DFT results

When In₇CrAs₈S₃₂ in C2, monoclinic is calculated with r²SCAN+rVV10, the bulk modulus is 23 GPa.
We ran r²SCAN+rVV10 on ordered GaSb₀.₅P₀.₅ in I4̄2d, tetragonal and found that its bulk modulus is 71 GPa.
When Ir₃Ge₄ in C2/m, monoclinic is calculated with r²SCAN, the bulk modulus is 146 GPa.
We ran PBEsol on Pd6B in C2/c and found that its bulk modulus is 193 GPa.
We ran r²SCAN on rock-salt YAs and found that its bulk modulus is 82 GPa.
We ran r²SCAN+rVV10 on Ba4HfSb4 in P-43n and found that its bulk modulus is 34 GPa.
We ran r²SCAN on DyZnGa in P63/mmc and found that its bulk modulus is 82 GPa.
We ran r²SCAN+rVV10 on Sr₂YCu₃O₇ in Pmmm, orthorhombic and found that its bulk modulus is 145 GPa.
We ran r²SCAN on SrAg₂GeSe₄ in I222, orthorhombic and found that its bulk modulus is 40 GPa.
We ran r²SCAN on hexagonal close-packed Tm and found that its bulk modulus is 46 GPa. When it is measured, the bulk modulus is 44.5 GPa (hcp, 300 K, adiabatic).
We ran r²SCAN+rVV10 on CsCl-type YIn and found that its bulk modulus is 64 GPa.
We ran r²SCAN+rVV10 on Hf3InN in Cmcm and found that its bulk modulus is 154 GPa.
We ran r²SCAN on CoRu₇ in P6̄m2, hexagonal and found that its bulk modulus is 314 GPa.
We ran r²SCAN on GaAl₂N₃ in Cm, monoclinic and found that its bulk modulus is 206 GPa.
When TcRu₃ in P6₃/mmc, hexagonal is calculated with r²SCAN, the bulk modulus is 338 GPa.
We ran r²SCAN on W2Mo3 in I4/mmm and found that its bulk modulus is 292 GPa.
We ran r²SCAN on Ru₄Al₃B₂ in P4/mmm, tetragonal and found that its bulk modulus is 241 GPa.
We ran r²SCAN on Ti₂NbTl in P4/mmm, tetragonal and found that its bulk modulus is 118 GPa.
When Fe₃Ni₈ in P4/mmm, tetragonal is calculated with r²SCAN, the bulk modulus is 210 GPa.
When Ca₃EuO₄ in P4/mmm, tetragonal is calculated with r²SCAN, the bulk modulus is 112 GPa.
We ran r²SCAN on Sc₂SiTe in I4₁/amd, tetragonal and found that its bulk modulus is 71 GPa.
When Lu₄Ni₂PbGe₄ in C2/m, monoclinic is calculated with r²SCAN, the bulk modulus is 95 GPa.
When CuTa2S4 in Pnma is calculated with r²SCAN+D4, the bulk modulus is 95 GPa.
We ran r²SCAN on ZrAsSe in P4/nmm, tetragonal and found that its bulk modulus is 108 GPa.